Calculated properties

r2SCAN+rVV10 run on α-cristobalite SiO2(101) with 4.9 single silanols per nm², band of the bend of CH bonded to two C and Hf (mixed with the C-C stretch of CH bonded to two C and Hf; the highest in wavenumber of 6 such; 4 modes per cell) at the reacting site after the step O-H* + HfCp2Cl2 → O-Hf(C5H5)2Cl* + HCl, 1.6 nm² cell (remark: such values missed their lab check in r2SCAN+rVV10; the product may have lower forms) finished: intensity-weighted average harmonic wavenumber = 1466 cm-1, harmonic wavenumber after deuteration (H → D) = 1352 cm-1